Calculated properties

## O/Cu(111) at a coverage of 6.1 atoms/nm², recoil ejection of CuO from the surface, recoil of 7.654 eV along the outward normal given to the entire CuO group with the ligands it shares with neighbours, 9 Cu–Cu and 2 O–Cu surface bonds, Cu 1.13 Å beneath the top atom, cell area 0.66 nm², 0 K, one trajectory
r2SCAN molecular dynamics results
E_k of CuO normal to the surface (t = 125.3 fs): 0.95 eV
E_k of CuO normal to the surface (t = 165.8 fs): 0.38 eV